First-principles data

Ac<sub>2</sub>FeAlO<sub>6</sub> (Fm-3m, #225) by r2SCAN+U => max. atomic moment 3.99 Bohr magnetons, saturation magnetisation μ_0M_s 0.00 T, energy of the lowest non-ferromagnetic order relative to the ferromagnetic state -16 meV per magnetic atom
CuMn2Sb2O6(OH)4 (P21/c) by PBE0 => calculated VBM–CBM gap 3.10 eV
PrAsTe (Pnma, #62) by PBE => enthalpy of formation -1.22 eV/atom
PbNi<sub>2</sub>F<sub>6</sub> (Fm-3m, #225) by r2SCAN+U => density ρ 5.91 g/cm3, energy above the convex hull of competing phases 66 meV/atom